First-principles data

Crystal; Symmetry; System; Functional; Calculated band gap [eV]; measured
barium digermanide (BaGe2); R-3m; with the lattice vectors of SrGe2; PBEsol; 0.00; unstrained BaGe2 (orthorhombic, Pnma): band gap = 1.0 eV